According to HSE06 on r2SCAN geometries, a Ga atom (bonded to 5 O at 1.86 to 2.13 Å) in a-InGaZnO4 at a low density of 5.53 g/cm³ (pristine structure from quench run 3) (remark: such values missed their lab check; a learned potential made the glass) has a C_Q (e²qQ/h) of ⁷¹Ga of 16.3 MHz.